{"compound": "Zn13Sb10", "space_group": "C2", "system": "temperature: 600, bands: hse06, doping: 19", "method": "Boltzmann transport in two models of scattering (r2SCAN's bands fitted to HSE06's, with spin-orbit coupling)", "dual-sign Seebeck coefficient at 600 K [μV K⁻¹]": 32}
{"compound": "Tl9BiTe6", "space_group": "I4/m", "system": "temperature: 600, bands: hse06, doping: 21", "method": "Boltzmann transport in two models of scattering (r2SCAN's bands fitted to HSE06's, with spin-orbit coupling)", "dual-sign Seebeck coefficient at 600 K [μV K⁻¹]": -9}
{"compound": "ZrTeS", "space_group": "C2/m", "system": "temperature: 600, bands: hse06, doping: 20", "method": "Boltzmann transport in two models of scattering (r2SCAN's bands fitted to HSE06's, with spin-orbit coupling)", "dual-sign Seebeck coefficient at 600 K [μV K⁻¹]": 0.0}
{"compound": "Sc2WB6", "space_group": "P6/mmm", "method": "Boltzmann transport in two models of scattering (r2SCAN's bands fitted to HSE06's, with spin-orbit coupling)", "dual-sign Seebeck coefficient at 600 K [μV K⁻¹]": 0.0}
{"compound": "hR24-tungsten triboride", "system": "temperature: 600, bands: hse06, doping: 20", "method": "Boltzmann transport in two models of scattering (r2SCAN's bands fitted to HSE06's, with spin-orbit coupling)", "dual-sign Seebeck coefficient at 600 K [μV K⁻¹]": 0.0}
{"compound": "WSi2", "space_group": "C222", "system": "temperature: 600, bands: hse06, doping: 20", "method": "Boltzmann transport in two models of scattering (r2SCAN's bands fitted to HSE06's, with spin-orbit coupling)", "dual-sign Seebeck coefficient at 600 K [μV K⁻¹]": 76}
{"compound": "RuAl2", "space_group": "I4/mmm", "method": "Boltzmann transport in two models of scattering (r2SCAN's bands fitted to HSE06's, with spin-orbit coupling)", "dual-sign Seebeck coefficient at 600 K [μV K⁻¹]": -211}
{"compound": "HgSnS", "space_group": "P21/m", "method": "Boltzmann transport in two models of scattering (r2SCAN's bands fitted to HSE06's, with spin-orbit coupling)", "dual-sign Seebeck coefficient at 600 K [μV K⁻¹]": 61}
{"compound": "Bi2CdTe4", "space_group": "R-3m", "system": "temperature: 600, bands: hse06, doping: 19", "method": "Boltzmann transport in two models of scattering (r2SCAN's bands fitted to HSE06's, with spin-orbit coupling)", "dual-sign Seebeck coefficient at 600 K [μV K⁻¹]": 0.0}
{"compound": "HfTeS", "space_group": "P2/m", "system": "temperature: 600, bands: hse06, doping: 20", "method": "Boltzmann transport in two models of scattering (r2SCAN's bands fitted to HSE06's, with spin-orbit coupling)", "dual-sign Seebeck coefficient at 600 K [μV K⁻¹]": 91}